Calculated properties

o-hafnium oxide (space group Pca21), La_Hf, charge 0, spin 1/2, about C1 symmetry, nucleus: Hf with 7 O at 2.04 to 2.25 Å, 3.13 Å from the atom with the most spin by HSE06 (remark: a lower, rearranged state exists; the electron may be partly the host's own; the isotropic part lacks core polarization) => ¹⁷⁷Hf Fermi contact hyperfine interaction -6.74 MHz, ¹⁷⁷Hf dipolar HFC A_dip (A∥ = A_iso + 2A_dip) -0.30 MHz
aqueous cleavage of the Ti-N bond of Ti(NH2)3-NHTi(NH2)3 (a cluster model of a nitrogen-rich nitride of Ti) by HF2⁻, alternative path (not the lowest found) with the incoming ligand adding to the metal first, 3 extra explicit waters, 1 M etchant by r²SCAN-D4/SMD//B3LYP-D4 (remark: this method missed its lab check; the metal has fewer neighbors than in many solids, so may react far more easily than its film; the metal may hold too few waters; ωB97M-V's barriers on metals are below measured ones; forms with a further bridge, which can be much lower, were left out) => ΔG‡ at 25 °C (maximum rise in G from the reactants or any prior minimum) 44.0 kJ/mol
SiHBr(a) → SiBr(a) + H(a) on the Si-terminated (110) face of Mo5Si3 by RPBE//rev-vdW-DF2 (remark: not checked against measurements) => ΔE of reaction with adsorbates at infinite separation -0.26 eV
a-InGaZnO4 with 6.9 surface OH sites per nm², band of the Si-O stretch of O bonded to Ga and Si (one mode per cell) at the reacting site before the step O-SiH2(NEt2)* + H2O → O-SiH2(OH)* + HNEt2 (earlier: SiH2(NEt2)2 binds at O-H and loses NEt2 as HNEt2), 1.2 nm² per periodic cell by PBEsol (remark: not checked against measurements; one small patch, and a learned potential made the glass; rough, from few k-points) => in-plane IR intensity per cell (x + y) 490 km/mol